crystal & symmetry & case & theory & remark & result \\
\hline
kesterite copper zinc germanium sulfide & I-4, No. 82 & -1% uniaxial strain along [110] & PET-OMat-S (machine-learned potential) & - & volume 19.0 Å³/atom \\
YPd5Al4 & P4/mmm, No. 123 & - & r²SCAN+SOC & doubtful & density of states N(E) averaged over approximately E_F ± 0.2 eV 0.370 states/eV per atom \\
LaIrInGa4 & P4/mmm, No. 123 & - & SevenNet-l3i5 (machine-learned potential) & - & min. optical phonon freq. at Γ (imag. as negative) 32.70 1/cm \\
RbVBr6 & F-43m, No. 216 & - & GGA-PBEsol & - & median optical transition energy 0.958 eV; VRH Poisson's ratio 0.381; v_L (polycrystal) 1.827 km/s; transverse sound velocity v_t of the polycrystalline aggregate 0.800 km/s; elastic Debye temperature θ_D 83.88 K \\
Sc2AgGa2 & P4/mbm, No. 127 & - & GGA-PBEsol & - & C33 120.2 GPa; C44 75.29 GPa; VRH Poisson's ratio 0.247; v_L (polycrystal) 5.229 km/s; transverse sound velocity v_t of the polycrystalline aggregate 3.029 km/s; elastic Debye temperature θ_D 379.5 K \\
CePdAs2 & P4/nmm, No. 129 & - & PET-OMat-S (machine-learned potential) & - & Voigt–Reuss–Hill shear modulus 48.91 GPa; VRH-averaged elastic modulus E 125.2 GPa; C11 157.5 GPa; C12 65.85 GPa; C13 68.01 GPa; C33 136.5 GPa \\
MnSiN2 (manganese silicon nitride) & P6_3/mmc, No. 194 & - & r²SCAN+SOC & not the ground state & net spin moment 0.75 Bohr magnetons per atom \\
Nb3W5 & Im-3m, No. 229 & -1.2% biaxial strain in the (001) plane & r²SCAN & - & D_calc 15.23 g/cm³; average nearest-neighbor distance 2.768 Å; shortest W–neighbor distance in the first coordination shell 2.768 Å; longest W bond length in the first coordination shell 2.768 Å; strain perpendicular to the (001) plane 1.020 % \\